Q: What does r2SCAN+rVV10 give for amorphous Ge28Te45S17Se10 (remark: a learned potential made the glass)?
A: The density is 4.694 g/cc, the E is 20.1 GPa, the ⟨CN⟩ is 2.59, the average bond length is 2.521 Å and the per-atom formation energy is -0.0661 eV/atom.

Task: estimate the r2SCAN+rVV10 result for amorphous Ge37Te63 (remark: a learned potential made the glass).
Answer: density 5.430 g/cc, E 23.4 GPa, ⟨CN⟩ 2.81, average bond length 2.702 Å and per-atom formation energy 0.0585 eV/atom

Q: What does r2SCAN+rVV10 give for amorphous Zr36Al26Nb23Y15 oxide (remark: a learned potential made the glass)?
A: The density is 4.850 g/cc, the E is 122 GPa, the cation coordination number (mean) is 5.95, the average bond length is 2.072 Å and the per-atom formation energy is -3.39 eV/atom.

Q: What does DFT (r2SCAN) give for glassy B20Ta62W18 (remark: a learned potential made the glass)?
A: The density is 15.62 g/cc, the ⟨CN⟩ is 12.1, the average bond length is 2.829 Å and the per-atom formation energy is -0.0297 eV/atom.

Task: estimate the r2SCAN+rVV10 result for Hf0.89Al0.11OxNy glass (N/(N+O) = 0.25) (remark: a learned potential made the glass).
Answer: density 9.422 g/cc, E 175 GPa, cation coordination number (mean) 6.05, average bond length 2.107 Å and per-atom formation energy -3.15 eV/atom

Task: estimate the r2SCAN+rVV10 result for Si0.72Ca0.17Y0.11OxNy glass (N/(N+O) = 0.59) (remark: a learned potential made the glass).
Answer: density 3.183 g/cc, E 140 GPa, cation coordination number (mean) 4.73, average bond length 2.011 Å and per-atom formation energy -2.01 eV/atom

Task: estimate the r2SCAN+rVV10 result for Al0.67Si0.33O1.665 glass (remark: a learned potential made the glass).
Answer: density 2.842 g/cc, E 114 GPa, cation coordination number (mean) 4.28, average bond length 1.747 Å and per-atom formation energy -3.10 eV/atom

Q: What does r2SCAN+rVV10 give for Si0.92Al0.08OxNy glass (N/(N+O) = 0.82) (remark: a learned potential made the glass)?
A: The density is 2.965 g/cc, the E is 223 GPa, the cation coordination number (mean) is 4.04, the average bond length is 1.739 Å and the per-atom formation energy is -1.37 eV/atom.